Computed values

indium monobismuthide (InBi) (#129), (100) facet, 14.7 Å thick film | RPBE | surface energy: 0.32 J/m²